[PBE0-D3(BJ)//ωB97X-D3(BJ)] CFBr2 + F channel of gas-phase CF2Br2 dissociation (remark: not checked against measurements): bond dissociation energy (BDE) at 0 K = 4.69 eV
[HSE06//r2SCAN+rVV10] initially clean amorphous InGaZnO4 with 1.7 O atoms per nm² replaced by S, reaction O(surface) + H2S(g) → S(surface) + H2O(g), 1.16 nm^2 surface supercell (remark: not checked against measurements; one patch of a glass that a learned potential made): average reaction energy from zero to this coverage = -1.43 eV, coverage-averaged reaction energy, 0.9 nm⁻² → this coverage = -1.38 eV
[B2GP-PLYP-D3(BJ)//ωB97X-D3(BJ)] gaseous RhHCl, name: chlorohydridorhodium (remark: not checked against measurements; not a one-electron transition, so may not be a spectrum's first strong band): vertical electron detachment energy of the anion = 3.10 eV
[ωB97M-V//ωB97X-D3(BJ)] gaseous FeMe2⁺, cation of: dimethyliron: spin multiplicity of the ground state = 4
[HSE06 + Boltzmann transport with a constant mean free path] B33 HfNi, r²SCAN geometry, a < c < b setting (remark: the same calculation in r2SCAN missed its lab check; a component's sign depends on the scattering that is assumed): ordinary low-field Hall coefficient R_H for B ∥ a at 295 K (negative for electrons) = -0.460 ×10⁻¹⁰ m³/C, weak-field ordinary Hall coefficient at 295 K with the magnetic field along the b axis = 0.609 ×10⁻¹⁰ m³/C, normal Hall coefficient at 295 K in a weak magnetic field parallel to c (negative for n-type conduction) = -1.56 ×10⁻¹⁰ m³/C, ordinary ⟨R_H⟩ (295 K, B → 0, orientation average) = -0.470 ×10⁻¹⁰ m³/C
[B2GP-PLYP-D3(BJ)//ωB97X-D3(BJ)] gaseous Ir(O2CH), name: (formato)iridium (remark: the singlet is spin-contaminated, so the true gap may differ much; a ground state's spin is unsure): E_el(S = 0) − E_el(S = 1) = 0.14 eV
[HSE06 (partly with r2SCAN force constants) + T-matrix and Boltzmann transport] β-Si3N4 in P63/m, Sb on Si's site, charge +1, no free-carrier scattering, averaged over directions (remark: the same calculation in r2SCAN missed its lab check on dopants that give free carriers; the defect's scattering is probably a little low; may not be converged in the phonon mesh; rough, as it's largely extrapolated to long waves; this method makes the pure crystal's conductivity far too high): κ_L at 300 K with 1 × 10²¹ defects/cm³ = 24.7 W/mK
[r2SCAN on r2SCAN+rVV10 geometries] O substituting for N at the 180° domain wall on (21-30) in wurtzite AlN, IDB* with kinks every 2½ cells, wall stepping by motion of these kinks, +4% biaxial strain perpendicular to the polar axis, charge state +1, one defect per 83 Å² of wall area (remark: not checked against measurements; uncorrected for its images' field, which can attract the wall): E_a for the wall step through the defect, easier direction = 0.546 eV, activation energy for the domain wall to step through the defect (harder direction) = 0.546 eV, largest overall uphill energy for the domain wall to get past the defect, easier of the two directions = 0.779 eV, maximum cumulative energy rise as the domain wall passes the defect, harder direction = 0.824 eV
[rev-vdW-DF2] MoO2Cl2 adsorbed on Ru(0001), with a quarter layer of O in hcp hollows (2×2), coverage 0.99 per nm², intact (remark: not checked against measurements; at best metastable, as a reacted form is lower in r2SCAN+rVV10): adsorption energy, negative when adsorption is favourable = -2.01 eV
[RPBE ΔSCF on r2SCAN+rVV10 geometries] (110) surface of molybdenum with a 2×1 superstructure of oxygen in threefold hollows at half-monolayer coverage, C atom (bonded to O and Mo; one of 5 alike) of intact adsorbed Mo(CO)6, surface coverage 0.89 nm⁻² (remark: its lab check passed, but had no case like this; at best metastable, as a reacted form is lower): carbon 1s electron binding energy below the Fermi level after calibration against a single experimental peak = 285.98 eV
[rev-vdW-DF2] reaction Ni(dmap)* → Ni(CH3N(CH2)CH2CH(CH3)O)* + H* on Ni(111), dmap: 1-dimethylamino-2-propoxide (remark: this method puts whole depositions too far uphill): surface reaction energy ΔE, each adsorbate in its own cell = 0.02 eV
[DFT-r2SCAN] amorphous Ga2O3 (a-Ga2O3), Ga atom (neighbours O at 1.81, 1.83, 1.90 and 1.90 Å; nearest metal Ga at 3.02 Å; 4.14 Å from the defect) at interstitial H (charge 0; as H on metal; nearest metals Ga at 1.8 Å, Ga at 1.9 Å, Ga at 2.4 Å, Ga at 2.9 Å and Ga at 3.0 Å) (remark: a learned potential made the glass; the structure isn't a minimum in HSE06; this method's Ga and In couplings were 30 to 70% too small in two measured radicals; the isotropic part lacks core polarization; this form is never the stable one in HSE06): isotropic component of the ⁶⁹Ga hyperfine coupling tensor = 31.3 MHz, ⁶⁹Ga principal HFCC (smallest in magnitude) = 28.1 MHz, principal ⁶⁹Ga hyperfine coupling constant of intermediate magnitude = 28.4 MHz, ⁶⁹Ga hyperfine coupling A_zz (largest-magnitude principal value) = 37.4 MHz
[PBEsol + defect scattering theory] Pt2Si in #139, Si_Pt (remark: not checked against measurements; spin-orbit coupling would change it): average residual resistivity per at.% over crystal directions, dilute limit = 18.9 μΩ cm per at.%
[HSE06 on r2SCAN+rVV10 geometries] rock salt Ga0.75Sc0.25N with Al on 50% of the cation sites, stress-free, one quasi-random Al24Sc12Ga12N48 cell (remark: the same calculation in r2SCAN+rVV10 missed its lab check): relative energy with respect to the wurtzite phase = 301.2 meV per formula unit
[r2SCAN+rVV10] clean Si(001)-(2×1) with one Ge atom in the nearest equivalent top-layer site not bonded to the reaction site, reaction PH3(g) → PH2* + H* (dissociative adsorption) at the two atoms of one dimer (bare Si and bare Si), periodic surface cell, 2.36 nm² (remark: this method missed its lab check on barriers; the adsorbed state is at another site): forward reaction barrier from the adsorbed state = 0.80 eV
[ωB97X-D3(BJ)] gaseous TiF4(CO)⁺, doublet, in loosely held pieces, cation of: carbonyltetrafluorotitanium (remark: DFT may falsely share the charge between the ion's pieces): distance between the closest pair of titanium and fluorine atoms = 1.703 Å, Ti–C distance = 3.386 Å